Computed values

We ran r2SCAN on FeTeSe (Pmn21) and found that its largest atomic magnetic moment is 3.17 μB, its magnetization is 0.00 T, its modulus of the electron spin polarization P(EF) is 0.00 % and its lowest energy among non-FM spin configurations, referenced to FM is -11 meV per magnetic atom. We ran r2SCAN on tetragonal Ti₄MnInGa₂ (P4/mmm) and found that its magnetic moment per atom is 0.07 μB/atom. We ran r2SCAN on tetragonal Fe₃Co₂Si₃ (I4̄2d) and found that its bulk modulus B is 251 GPa. We ran r2SCAN on orthorhombic Ti₃Mo₁₃ (Amm2) and found that its magnetic moment per atom is 0.00 μB/atom.